Ga2PSb (space group Pmn21), (110) surface, 10.7 Å film by DFT-PBE -> ionization energy 4.82 eV